DFT results

[PBEsol] LaGa2 [P6/mmm], (11-20) surface plane, t_film = 10.7 Å: mean distance to the closest neighbouring atom = 2.764 Å, extent of the slab's atomic coordinates along the surface normal = 8.762 Å, minimum nearest-neighbour distance = 2.465 Å
[PBE] L12 AuCu3 [Pm-3m], (111) surface plane, t_film = 4.4 Å: mean distance to the closest neighbouring atom = 2.632 Å, extent of the slab's atomic coordinates along the surface normal = 2.455 Å, minimum nearest-neighbour distance = 2.613 Å
[PBE] AgAl [P-6m2], (11-20) surface plane, t_film = 8.9 Å: mean distance to the closest neighbouring atom = 2.710 Å, extent of the slab's atomic coordinates along the surface normal = 7.180 Å, minimum nearest-neighbour distance = 2.670 Å
[r²SCAN] ThRu2Ge2 [I4/mmm], (100) surface, 6.4 Å film: mean distance to the closest neighbouring atom = 2.559 Å, extent of the slab's atomic coordinates along the surface normal = 4.434 Å, minimum nearest-neighbour distance = 2.359 Å
[PBE+D3(BJ)] InTe (indium monotelluride) [R3m], 2D sheet, 2L: mean distance to the closest neighbouring atom = 2.825 Å, out-of-plane distance between the outermost atoms = 14.31 Å, average interlayer spacing = 8.710 Å
[PBEsol] YB2, (11-20) film, about 12 Å thick, with Hf for the outermost Y: mean distance to the closest neighbouring atom = 2.056 Å, out-of-plane distance between the outermost atoms = 9.536 Å, distance from a substituted site to the nearest host atom in the film = 2.564 Å
[PBEsol] C54 titanium disilicide, (001) surface plane, t_film = 4.3 Å: mean distance to the closest neighbouring atom = 2.472 Å, extent of the slab's atomic coordinates along the surface normal = 2.206 Å, minimum nearest-neighbour distance = 2.444 Å
[PBE] TiCoCu2 [Pmmm], (110) surface plane, t_film = 4.3 Å: mean distance to the closest neighbouring atom = 2.409 Å, extent of the slab's atomic coordinates along the surface normal = 2.318 Å, minimum nearest-neighbour distance = 2.342 Å
[PBE] ordered Hf0.5Zr0.5O2 [Pmmn], (010) surface plane, t_film = 7.2 Å: mean distance to the closest neighbouring atom = 2.023 Å, extent of the slab's atomic coordinates along the surface normal = 5.716 Å, minimum nearest-neighbour distance = 2.001 Å
[PBEsol] ordered Hf0.5Zr0.5C [R-3m], (10-10) surface plane, t_film = 3.8 Å: mean distance to the closest neighbouring atom = 2.161 Å, extent of the slab's atomic coordinates along the surface normal = 2.325 Å, minimum nearest-neighbour distance = 2.133 Å
[PBEsol] PdNiGe2 [Pmn21], (100) surface, 5.3 Å film: mean distance to the closest neighbouring atom = 2.354 Å, extent of the slab's atomic coordinates along the surface normal = 3.554 Å, minimum nearest-neighbour distance = 2.299 Å
[PBE] hexagonal Na3Sb [P63/mmc], (10-10) surface, 9.3 Å film: mean distance to the closest neighbouring atom = 2.985 Å, extent of the slab's atomic coordinates along the surface normal = 7.606 Å, minimum nearest-neighbour distance = 2.890 Å
[PBE] Ni3Cd2Sn2 [C2/m], (001) surface plane, t_film = 9.8 Å: mean distance to the closest neighbouring atom = 2.565 Å, extent of the slab's atomic coordinates along the surface normal = 8.252 Å, minimum nearest-neighbour distance = 2.475 Å
[PBEsol] rock salt lead(II) selenide [Fm-3m], (001) surface plane, t_film = 15.3 Å: mean distance to the closest neighbouring atom = 2.930 Å, extent of the slab's atomic coordinates along the surface normal = 12.07 Å, minimum nearest-neighbour distance = 2.881 Å
[PBE] ZrTi5N6 [C2/m], (100) surface plane, t_film = 6.5 Å: mean distance to the closest neighbouring atom = 2.101 Å, extent of the slab's atomic coordinates along the surface normal = 4.556 Å, minimum nearest-neighbour distance = 2.035 Å
[rev-vdW-DF2] GaCCl [P-3m1], 2D sheet, 2L: mean distance to the closest neighbouring atom = 2.015 Å, out-of-plane distance between the outermost atoms = 16.47 Å, average interlayer spacing = 9.779 Å
[PBEsol] VWMoSi6 [Fmm2], (100) surface plane, t_film = 4.5 Å: mean distance to the closest neighbouring atom = 2.481 Å, extent of the slab's atomic coordinates along the surface normal = 2.554 Å, minimum nearest-neighbour distance = 2.445 Å
[PBEsol] hcp metallic lead, (0001) surface plane, t_film = 11.7 Å: mean distance to the closest neighbouring atom = 3.385 Å, extent of the slab's atomic coordinates along the surface normal = 8.547 Å, minimum nearest-neighbour distance = 3.385 Å
[r²SCAN] Cs2MoTlF6 [Fm-3m], (110) surface plane, t_film = 10.1 Å: mean distance to the closest neighbouring atom = 2.298 Å, extent of the slab's atomic coordinates along the surface normal = 9.041 Å, minimum nearest-neighbour distance = 2.024 Å
[PBEsol] D019 Ti3Sn [P63/mmc], (0001) surface, 9.4 Å film: mean distance to the closest neighbouring atom = 2.777 Å, extent of the slab's atomic coordinates along the surface normal = 7.597 Å, minimum nearest-neighbour distance = 2.738 Å
[r²SCAN] AgCu2Al3 [P2/m], (110) surface plane, t_film = 7.1 Å: mean distance to the closest neighbouring atom = 2.460 Å, extent of the slab's atomic coordinates along the surface normal = 5.363 Å, minimum nearest-neighbour distance = 2.403 Å
[r²SCAN] PtNiAl2 [I4/mmm], (100) surface plane, t_film = 4.1 Å: mean distance to the closest neighbouring atom = 2.485 Å, extent of the slab's atomic coordinates along the surface normal = 2.149 Å, minimum nearest-neighbour distance = 2.437 Å
[r²SCAN] InGaAlN3 [P21], (100) surface, 9.8 Å film: mean distance to the closest neighbouring atom = 1.905 Å, extent of the slab's atomic coordinates along the surface normal = 8.245 Å, minimum nearest-neighbour distance = 1.789 Å
[r²SCAN] orthorhombic copper germanium selenide [Imm2], (100) surface plane, t_film = 6.0 Å: mean distance to the closest neighbouring atom = 2.352 Å, extent of the slab's atomic coordinates along the surface normal = 4.485 Å, minimum nearest-neighbour distance = 2.329 Å